Formula & Space group & Case & Theory & Remark & Result \\
\hline
ordered Ta1.5Nb0.5Mo(110) slab & P4/mmm, #123 & 9.1 Å thick layer & r²SCAN+SOC & doubtful: it includes the strain energy of another functional's geometry & γ_surf 2.7 J/m² \\
Pd1 Pt2 Te6(11-20) slab & P-31m, #162 & 10.5 Å thick layer & HSE12s & - & calculated band gap 0.0 eV \\
Ti2C & P-3m1 & - & AM05 & - & density of electronic states g(E) within roughly 0.2 eV on either side of the Fermi level 0.761 states/eV per atom; mean magnitude of the group velocity on the Fermi surface 2.471 10⁵ m/s \\
Nb2 P1 Zr1 & Cmcm, #63 & neutral zirconium on the niobium site (Zr(Nb)), periodic cell with 24 atoms & PBEsol & - & density of electronic states g(E) within roughly 0.4 eV on either side of the Fermi level 0.605 states/eV per atom \\
Cu1 Mg2 Y2(110) slab & Ibam, #72 & 11.5 Å thick layer & HSE06 & - & WF 3.4 eV \\
Zr2Zn3 & P4/mbm & - & MACE-MPA-0 (machine-learned potential) & doubtful: the cell is unstable against strain in DFT & K0 94 GPa \\
Hf3 Mg5(110) slab & P4/mmm, #123 & 8.8 Å thick layer & WC & - & WF 3.1 eV \\
Hf4 In5 Sc1 & P4/mmm, #123 & neutral hafnium on the indium site (Hf(In)) (site 3 of 3), periodic cell with 40 atoms & r²SCAN & - & average outward displacement of the defect's nearest neighbors -0.023 Å; greatest distance moved by any host atom 0.036 Å \\
N1 Pd1 Ti2 & R-3m, #166 & neutral titanium on the palladium site (Ti(Pd)), 28 atoms per supercell, pure elements as reference & MS-PBEl & doubtful: it includes the strain energy of another functional's geometry & formation energy 0.7 eV \\
Au1 Cu1 Si2 Y1(100) slab & I-4m2, #119 & 6.1 Å thick layer & PBEsol & - & WF 4.4 eV \\
Ag9 Cu1(110) slab & Pmmm, #47 & 9.3 Å thick layer & LDA & doubtful: it includes the strain energy of another functional's geometry & γ_surf 1.2 J/m² \\
Hf3 S5 Se5 Sn2 & P3m1, #156 & neutral selenium monovacancy (V(Se)) (site 3 of 5), periodic cell with 45 atoms & rVV10 & doubtful: the moment doesn't fit the electron count, so bands are partly filled on this k-mesh & M_tot per cell 1.559 μB; maximum local spin moment 0.218 μB \\